When Ge substituting for Cu (12-fold site) in Ti3Cu3O (Fd-3m) (1 in 12) is calculated with r²SCAN, the a is 11.17 Å, the mean distance between the dopant and its 12 nearest neighbours is 2.659 Å and the lattice volume change on a per-atom basis is 0.473 %.
When a neutral titanium monovacancy in Ti3In (#221) (32-atom supercell, In-rich conditions) is calculated with r²SCAN, the ΔEf is 1.67 eV.
When K substituting for Sr in scheelite-type SrMoO4 (I41/a) (1 in 8) is calculated with PBEsol, the ΔE_sub is 5.43 eV.
We ran PBEsol+DMFT on a (010)-oriented surface of Hf2NbVN4 (#8) (4.7 Å thick film) and found that its maximum dynamically screened moment of a d shell in the paramagnetic state is 0.463 Bohr magnetons, its maximum instantaneous local moment of a d shell is 1.776 Bohr magnetons and its quasiparticle mass enhancement 1/Z is 1.235.
We ran PBEsol on lanthanum cobalt manganite (La2CoMnO6) (#148) and found that its elastic stiffness c13 is 127.8 GPa, its elastic stiffness c33 is 290.0 GPa, its elastic stiffness c44 is 62.64 GPa, its largest single-site spin moment (m_max) is 2.619 Bohr magnetons, its polycrystalline Poisson's ratio ν (Hill average) is 0.385 and its longitudinal wave velocity of the polycrystalline aggregate is 5.779 km/s.
When a neutral germanium self-interstitial in La6Ge2AsTe3 (#2) (36-atom host supercell) is calculated with r²SCAN+D3(BJ)-ATM, the N(E) within ~0.4 eV of EF is 0.297 states/eV per atom.
We ran HSE06 on a (010)-oriented surface of Tl4SSe (#12) (4.4 Å thick film) and found that its E_vac − E_VBM is 4.64 eV.
We ran PBEsol on GaAl3PSb3 (#38) and found that its E_f is -0.18 eV atom⁻¹.